tin(IV) oxide, (100)-cut slab, film thickness ~7 Å | r2SCAN+rVV10 | E_vac − E_VBM 8.39 eV